Calculated properties

diamond cubic Si, complex of a Mn interstitial and substitutional Ga, charge 0, spin 2, about Cs symmetry, nucleus: Si with 4 Si at 2.33 to 2.42 Å and 1 Mn at 2.49 Å, 2.49 Å from the atom with the most spin, mean of 2 alike
functional: HSE
∫(ρ↑ − ρ↓) dV over the atom's Voronoi cell: 0.031 electrons
spin-up minus spin-down s occupation in the atom's PAW sphere: -0.003 electrons
p-orbital spin population in the atom's PAW sphere: 0.010 electrons
Nd↑ − Nd↓ in the atom's PAW sphere: 0.003 electrons

HfZrO4 (Pc), complex of a Si-for-Hf substitution and a La-for-Zr substitution, polar orthorhombic phase, Hf and Zr in alternate (001) planes, charge 0, spin 1/2, about C1 symmetry, nucleus: Hf with 7 O at 1.99 to 2.25 Å, 1.99 Å from the atom with the most spin
functional: r2SCAN on HSE06 geometries
remark: a lower, rearranged state exists
∫(ρ↑ − ρ↓) dV over the atom's Voronoi cell: -0.014 electrons